First-principles data

At the CCSD(T)//PBE0-D3(BJ) level, the gas-phase reaction PMe2(OH) → PMe2 + OH (remark: not checked against measurements) shows a DH_298 (bond dissociation enthalpy) of 401.4 kJ mol⁻¹.
At the CCSD(T)//PBE0-D3(BJ) level, the gas-phase reaction MgCpMe → MgCp + Me (remark: not checked against measurements) shows a DH_298 (bond dissociation enthalpy) of 270.1 kJ mol⁻¹.
According to r2SCAN-D4//PBE0-D3(BJ), the gas-phase reaction Cr(CO)3 → Cr(CO)2 + CO (remark: this method missed its lab check; a ground state's spin is unsure) has a DH_298 (bond dissociation enthalpy) of 137.6 kJ mol⁻¹.
At the PBE0-D3(BJ) level, the gas-phase reaction SbMe3 → SbMe2 + Me shows a DH_298 (bond dissociation enthalpy) of 244.5 kJ mol⁻¹ and a ΔS<sub>rxn</sub> at 298 K and 1 bar of 161 J/(mol K).
According to PBE0-D3(BJ), the gas-phase reaction AlEt3(py) → AlEt3 + pyridine (py: pyridine) (remark: this method missed its lab check) has a DH_298 (bond dissociation enthalpy) of 113.7 kJ mol⁻¹ and a ΔS<sub>rxn</sub> at 298 K and 1 bar of 166 J/(mol K).
According to CCSD(T)//PBE0-D3(BJ), the gas-phase reaction NbF5(PMe3) → NbF5 + PMe3 (remark: not checked against measurements) has a DH_298 (bond dissociation enthalpy) of 113.0 kJ mol⁻¹.
According to ωB97M-V//PBE0-D3(BJ), the gas-phase reaction Hf(MeCp)Et3 → Hf(MeCp)Et2 + Et (remark: not checked against measurements) has a DH_298 (bond dissociation enthalpy) of 310.0 kJ mol⁻¹, a ΔG (298 K, 1 bar) of 254 kJ mol⁻¹, a ΔG (500 K, 1 bar) of 215 kJ mol⁻¹ and a ΔG (700 K, 1 bar) of 175 kJ mol⁻¹.
According to ωB97M(2)//PBE0-D3(BJ), the gas-phase reaction Pd(OAc)2 → Pd(OAc) + OAc (remark: not checked against measurements) has a DH_298 (bond dissociation enthalpy) of 358.6 kJ mol⁻¹.